* F/H-terminated GaN(101̄0) (F on every top Ga, H on every top N) in which 1.0 N nm⁻² have each been exchanged for 3 F, surface unit cell of 0.99 nm²: r²SCAN+rVV10 (remark: a rebuilt layer, which a real surface needn't reach) mean QTAIM (Bader) atomic charge in the starting surface, surface Ga subsequently bonded to 1 added F 1.69 e, mean QTAIM (Bader) atomic charge of surface Ga in the modified surface, 1 added F attached 1.76 e, mean interatomic distance, prior to modification, along the Ga–N back bonds that stay intact, for surface Ga binding 1 added F 1.940 Å, average backbond length to N after the modification for surface Ga bound to 1 of the added F (intact backbonds only) 1.903 Å
* saddle-point configuration for an inward Cl hop at the Mo(111) surface, 1.9 Cl per nm², connecting the most stable surface site and the most stable site between 2.15 and 4.3 Å deep: rev-vdW-DF2 (remark: the saddle leads to a state with a displaced host atom) h_Cl above the clean-surface top atomic plane -3.65 Å, minimum Cl–Mo interatomic distance 2.18 Å, QTAIM charge of Cl -0.89 e
* gaseous Cr(C6H6)(CO)3⁻, doublet, anion of: (benzene)tricarbonylchromium: ωB97X-D3(BJ) (remark: the ion is at best metastable) minimum center–ligand bond length r(Cr–C) 1.815 Å, longest centre–ligand distance r_max(Cr–C) 2.661 Å, smallest C–Cr–C bond angle 88 °, maximum bond angle θ(C-Cr-C) 92 °, smallest C-Cr-C6H6 angle 116 degrees, largest C-Cr-C6H6 angle 129 degrees
* GeO₂ on (001)-oriented Ge, Ge dangling bond (backed by three Ge) (charge -1; 0.6 Å into the Ge from the interface; nearest its centre are Ge at 0.0 Å, Ge at 2.5 Å and Ge at 2.5 Å) in a stack: PBEsol on HSE06 geometries (remark: atoms' shifts narrowly missed their lab check; one small model of the interface) defect-induced Ge 2p core-level binding energy shift (initial-state approximation, single atom at 4.3 Å from the defect centre, higher-valued of 2 groups there) -0.19 eV, initial-state O 1s binding energy shift due to the defect, for a single atom 4.3 Å from the defect centre -0.20 eV, initial-state Ge 2p binding energy shift due to the defect, for a single atom 4.4 Å from the defect centre -0.16 eV